Calculated properties

- Ti2Ni2SiGe (P-4m2): r²SCAN+rVV10 (remark: doubtful: it includes the strain energy of another functional's geometry) energy of mixing from TiNiSi and TiNiGe in the F-43m structure -0.350 meV/atom